DFT results

Ni1 Se2(110) slab in I4<sub>1</sub>/amd, 9.7 Å thick layer by r²SCAN => E<sub>surf</sub> 0.43 J/m2
Cu1 Mg1 Se4 Zn2(100) slab in I-42m, 11.2 Å thick layer by PET-OMat-S (machine-learned potential) => E<sub>surf</sub> 0.45 J/m2